Within HSE06 at r2SCAN's lattice, the O–Sn complex (O_{i}–Sn_{Si}) in low quartz (silicon(IV) oxide) (charge +2, C1 symmetry, local vibrational mode: the only one, mainly a stretch of O-O) (remark: its lab check passed, but had no case like this) is found to have a harmonic wavenumber of 1642 cm-1. the reaction Ru(chd)* + O* → Ru* + cyclo[CH(O)CH2CH2CHCHCH]* on Ru(0001) (chd: 1,3-cyclohexadiene) was studied in r2SCAN+rVV10//rev-vdW-DF2 (remark: the same calculation in rev-vdW-DF2 missed its lab check), where its activation barrier from the separately adsorbed reactants equals 2.31 eV. Within HSE06 on r2SCAN geometries, a Ga atom (bonded to 5 O; 3.69 Å from the defect) at interstitial H (charge -1; as a hydroxyl; nearest metals Zn at 2.3 Å, Zn at 2.4 Å, Ga at 3.0 Å, In at 3.0 Å and Zn at 3.0 Å) in amorphous InGaZnO4 of low density (5.53 g/cm³) (remark: such values missed their lab check; a learned potential made the glass; metals trap two of the electrons, and in HSE06 such forms are almost never as stable as charge +1; includes a lasting rearrangement of the glass) is found to have a quadrupole coupling C_Q of ⁷¹Ga of -6.2 MHz. Within HSE06 on r2SCAN geometries, an O atom (bonded to 3 In; 3.13 Å from the defect) at an O vacancy (charge 0; the missing O was bonded to 2 In and 1 Ga; nearest metals Ga at 1.6 Å, In at 2.0 Å, In at 2.6 Å, In at 2.9 Å and In at 3.7 Å) in amorphous indium-gallium oxide (3:1 In:Ga) (remark: such values missed their lab check; a learned potential made the glass) is found to have a quadrupole coupling C_Q of ¹⁷O of 5.69 MHz. the gas-phase dipolar dissociation e⁻ + AlCl3(AsH3) → AlCl3⁻ + AsH3⁺ + e⁻ was studied in r2SCAN-D4//ωB97X-D3(BJ) (remark: not checked against measurements), where its thermochemical threshold energy at 0 K equals 8.89 eV. the third transition state in the aqueous oxidation of the Ge-Si bond of Ge(SiH3)(OH)2-SiH3 (a cluster model of SiGe) by H2O2 (3 further explicit waters, etchant at 1 mol/L, multistep oxidation; at this point: Ge-O forms, O-O breaks and 2 H transfers) was studied in B3LYP-D4/C-PCM, where its Ge-Si distance (bond to the leaving group) equals 5.034 Å, its magnitude of the imaginary frequency equals 318 cm-1, its Ge-O distance (forming bond) equals 2.649 Å and its angle between the forming bond and the bond to the leaving group equals 15 degrees. Within rev-vdW-DF2, the band of the scissor of NH2 bonded to Si (3 modes per cell) at the reacting site after the step N-H* + SiMe3(NMe2) → N-SiMe2(NMe2)* + CH4 on (0001)-oriented β-Si3N4 with 6.0 NH2 and 6.0 NH surface species per nm² (1.5 nm² cell) (remark: such values missed their lab check in r2SCAN+rVV10; the product may have lower forms) is found to have a harmonic wavenumber (intensity-weighted mean) of 1480 cm-1. A surface Hf atom (bonded to 6 O, and to Cl of the adsorbate; 1.6 Å below the adsorbate-free surface's top heavy atom; one of 2 alike) beside the adsorbed product of the step O-H* + Si(nPr)Cl3 → O-Si(nPr)Cl2* + HCl on hydroxylated (-111) surface of monoclinic HfO2 with 2.3 terminal and 2.3 bridging OH groups per nm² (coverage 0.76 per nm²) was studied in PBEsol ΔSCF on r2SCAN+rVV10 geometries (remark: its lab check passed, but had no case like this; the product may have lower forms; less sure for a transition metal in a compound), where its core-level Hf 4f7/2 binding-energy shift (relative to the substrate's own line) equals 0.20 eV. MoCl5 adsorbed on a full inhibitor layer of benzaldehyde (bound by benzaldehyde → C7H5O* + ½ H2; 2.0 per nm²) on bare Mo(110) (1.54 nm² cell) was studied in r2SCAN+rVV10 (remark: not checked against measurements), where its molecular adsorption energy (negative if bound) equals -3.01 eV. Within rev-vdW-DF2//r2SCAN+rVV10, the reaction C2H5O* + H* → EtOH at a full inhibitor layer of ethanol (bound by EtOH + OH* → C2H5O* + H2O; 5.4 per nm²) on amorphous Al2O3 with 7.2 OH/nm² (1.11 nm² cell) (remark: r2SCAN+rVV10 missed its lab check on layers' densities and losses; one patch of a glass that a learned potential made; the slab has a lower form) is found to have an activation barrier of 0.24 eV, a reaction energy (to the adsorbed products) of 0.02 eV, a reaction energy (to the separated products) of 0.75 eV and a desorption energy of the gaseous product of 0.73 eV. Within PBE0-D3(BJ)//ωB97X-D3(BJ), the gas-phase DEA pathway from Rh(SiH3)(CO)4 to the fragment anion SiH3⁻ and its neutral counterpart Rh(CO)4 (remark: not checked against measurements) is found to have a thermochemical threshold energy at 0 K of 1.27 eV. Within r2SCAN+rVV10, the reaction BH3(g) → BH2* + H* (dissociative adsorption) at the two atoms of one dimer (bare Si and bare Si) on clean silicon (001) 2×1 surface with one arsenic atom just beneath the site (2.36 nm² cell) is found to have a B-Si distance at the transition state (a bond that the reaction forms) of 1.96 Å, a H-Si distance at the transition state (a bond that the reaction forms) of 1.53 Å, a B-H distance at the transition state (a bond that the reaction breaks) of 1.93 Å and a lower bound on the transition state's imaginary frequency of 277 cm-1. dissociative electron ionisation of an isolated HfCl4(OH2) molecule giving neutral HfCl3(OH2), Cl⁺ and 2 outgoing electrons was studied in B2GP-PLYP-D3(BJ)//ωB97X-D3(BJ) (remark: not checked against measurements), where its thermochemical threshold energy at 0 K equals 18.07 eV. the gas-phase ligand exchange AlCl3 + Al(N(CH3)2)3 → Al(N(CH3)2)Cl2 + Al(N(CH3)2)2Cl was studied in ωB97X-D3(BJ), where its Al-N distance (new bond in the first product) equals 1.75 Å, its Al-N Mayer bond order (new bond in the first product) equals 1.25, its Hirshfeld charge on the Al in the first product equals 0.55 e, its Al-Cl distance (new bond in the second product) equals 2.10 Å, its Al-Cl Mayer bond order (new bond in the second product) equals 1.13 and its Hirshfeld charge on the Al in the second product equals 0.57 e. Mo(NH)Br2* rearrangement to Mo(HBr)NBr* over Mo/N-terminated β-Mo2N(001) was studied in harmonic transition-state theory on r2SCAN+rVV10//rev-vdW-DF2 (remark: the same calculation in rev-vdW-DF2 missed its lab check on barriers), where its log10 of the forward rate constant in s⁻¹ (200 °C) equals -12.6, its log10 of the forward rate constant in s⁻¹ (300 °C) equals -7.9, its log10 of the forward rate constant in s⁻¹ (400 °C) equals -4.6 and its log10 of the backward rate constant in s⁻¹ (300 °C) equals 7.6. Within DFT-r2SCAN, an In atom (bonded to 6 O at 2.03 to 2.33 Å) in amorphous oxide with a metal composition of In:Ga:Zn = 4:2:3 (defect-free, quenched sample 4) (remark: such values missed their lab check, which had only other elements; a learned potential made the glass) is found to have a quadrupole coupling C_Q of ¹¹⁵In of 272 MHz and a field-gradient asymmetry η of 0.62.